Calculated properties

According to r²SCAN+rVV10, Ag2TeS3 in Cmc21, no. 36 has a field gradient Vzz (Ag) of 7.10 ×10²¹ V/m², a field gradient's asymmetry (Ag) of 0.42, a field gradient Vzz (Te) of -37.9 ×10²¹ V/m² and a field gradient's asymmetry (Te) of 0.09.
According to r2SCAN, CrPt12Al3 in P4/mmm has a volume of 14.7 Å³/atom.
According to r²SCAN+rVV10, RbMg4Bi2Sb in P4/mmm, no. 123 has an electron density of states mass of 0.41 m_e, an effective density of conduction states at 300 K of 6.5e+18 per cm³, a distance to the next conduction band of 0.08 eV, a hole mass of 0.54 m_e, a hole density of states mass of 1.5 m_e and an effective density of valence states at 300 K of 4.4e+19 per cm³.
According to r²SCAN shifted to the HSE06 gap, RbKSnO3 in C2/c, no. 15 has a refractive index at 589 nm (nearly perpendicular to the bc plane) of 1.71, a refractive index at 589 nm (at 3° from c) of 1.76 and a refractive index at 589 nm (along b) of 1.77.
At the r2SCAN level, La3Au2Zn2Ge4 in Immm, no. 71 shows a states at Fermi level with spin-orbit coupling of 0.43 per eV per atom.
At the r²SCAN+rVV10 level, LuPS4 in P-1, no. 2 shows an electrons per atom (filled shells, Lu 5d) of 1.8, an electrons per atom (filled shells, Lu 4f) of 14, a band centre from the valence band top (filled shells, Lu 4f) of -3.98 eV, an electrons per atom (filled shells, P 3p) of 2.8, an electrons per atom (filled shells, S 3p) of 4.5 and a band centre from the valence band top (filled shells, S 3p) of -2.33 eV.
At the r2SCAN level, Sr2CoN2 in C2/m, no. 12 shows an electrons per atom (filled shells, Co 3d) of 7.4, a band centre from the valence band top (filled shells, Co 3d) of -2.62 eV, an electrons per atom (filled shells, N 2p) of 4.6 and a band centre from the valence band top (filled shells, N 2p) of -2.91 eV.
According to r²SCAN+rVV10 shifted to the HSE06 gap, AgAsBr4 in C2/c, no. 15 has an onset of direct absorption at 1 per μm of 2.87 eV, a computed onset above band gap of 0.14 eV, an onset of direct absorption at 10 per μm of 3.10 eV, a direct absorption at 589 nm of 0.00 per μm and an efficiency of an ideal solar cell 0.5 μm thick by direct absorption of 5.8 %.
According to r²SCAN+rVV10, Li3Tl3CdCl8 in R-3m has a mean electron effective mass of 0.44 m_e.
At the HSE06 level, Na2CaZrSi2O7F2 in P21/c, no. 14 shows a computed least direct gap of 6.80 eV and a computed band gap with spin-orbit coupling of 6.73 eV.
According to HSE06, MgNiPdSn in F-43m has a computed band gap of 0.00 eV.
At the r2SCAN level, TiNi2Zn in P4/mmm, no. 123 shows a volume of 12.5 Å³/atom.